First-principles data

We ran vdW-DF-C09 on a (100) film of Y2Ni2Sn (about 7 Å thick (on the ordered crystal's own axes), with Ir for the outermost Ni) (remark: doubtful) and found that its DOS within ~0.2 eV of E$_F$ is 0.704 states/eV per atom.
We ran PET-OMat-S (machine-learned potential) on tetragonal AuAg$_8$ (I4/mmm) and found that its heat of formation is 0.0 eV per atom.
When rhombohedral MnFe$_3$Co$_3$ (11$\bar{2}$0) (R3m) (3.7 Å thin film) is calculated with MACE-MPA-0 (machine-learned potential), the surface formation energy is 2.4 J/m².
We ran HSE06 hybrid DFT on the (100) surface of InAl4As3Sb2 (C2) (4.7 Å film) and found that its surface formation energy is 1.2 J/m².